DFT results

Calculations on LaAlSiH in P4/nmm, tetragonal with r²SCAN yield a total magnetic moment per atom of 0.00 μ_B/atom.
With HSE06, we obtain for CuMnSI in Cc, monoclinic a total magnetic moment per atom of 0.00 μ_B/atom.
Calculations on Ba2SrMoO6 in P21/c, monoclinic with GGA-PBEsol yield a total magnetic moment per atom of 0.00 μ_B/atom.
With r²SCAN, we obtain for ZrPtH in Cmcm, orthorhombic a total magnetic moment per atom of 0.00 μ_B/atom.
Calculations on NiAs-type PtSb in P63/mmc with r²SCAN yield a total magnetic moment per atom of 0.00 μ_B/atom.
Calculations on ordered Ba0.5Sr0.5HfO3 in Pmma, orthorhombic with r²SCAN yield a total magnetic moment per atom of 0.00 μ_B/atom.
Calculations on MgSO4 in I-42m, tetragonal with HSE06 yield a total magnetic moment per atom of 0.00 μ_B/atom.
With r²SCAN+rVV10, we obtain for BaMn2Si2 in I4/mmm a total magnetic moment per atom of 0.00 μ_B/atom.
Calculations on Ti2TcO6 in P42/mnm, tetragonal with r²SCAN+U yield a total magnetic moment per atom of 0.00 μ_B/atom.
With r²SCAN, we obtain for MgRhB in F-43m, cubic a total magnetic moment per atom of 0.00 μ_B/atom.
With r²SCAN, we obtain for KCdCrO3 in P3m1 (remark: the magnetic order is undecided) a total magnetic moment per atom of 0.50 μ_B/atom.
Calculations on KBO2 in Cmc21, orthorhombic with HSE06 yield a total magnetic moment per atom of 0.00 μ_B/atom.
Calculations on SrRuRhZn3 in P6/mmm, hexagonal with r²SCAN yield a total magnetic moment per atom of 0.00 μ_B/atom.
Calculations on CsV(SO4)2 in P-3, trigonal with r²SCAN yield a total magnetic moment per atom of 0.17 μ_B/atom.
With GGA-PBE, we obtain for CsAlVF6 in Imma, orthorhombic a total magnetic moment per atom of 0.33 μ_B/atom.
With r²SCAN, we obtain for PdBeP in P-62m, hexagonal a total magnetic moment per atom of 0.00 μ_B/atom.
Calculations on KMnBr3 in Pnma, orthorhombic with r²SCAN+U+rVV10 yield a total magnetic moment per atom of 0.00 μ_B/atom.
With r²SCAN+D4, we obtain for GeH3Br in Cmc21, orthorhombic a total magnetic moment per atom of 0.00 μ_B/atom.
With r²SCAN, we obtain for BeV2SiO8 in C2 a total magnetic moment per atom of 0.00 μ_B/atom.
Calculations on Fe2AsSe3 in C2/m, monoclinic with r²SCAN yield a total magnetic moment per atom of 0.00 μ_B/atom.
Calculations on Ta2V3Ga in P63/mmc, hexagonal with r²SCAN yield a total magnetic moment per atom of 0.00 μ_B/atom.
Calculations on PdCl2 in Immm, orthorhombic with GGA-PBE yield a total magnetic moment per atom of 0.00 μ_B/atom.
Calculations on NiBi in Ibam, orthorhombic with r²SCAN+rVV10 (remark: the magnetic order is undecided) yield a total magnetic moment per atom of 0.00 μ_B/atom.
Calculations on BeAl2S4 in I-42m, tetragonal with r²SCAN+rVV10 yield a total magnetic moment per atom of 0.00 μ_B/atom.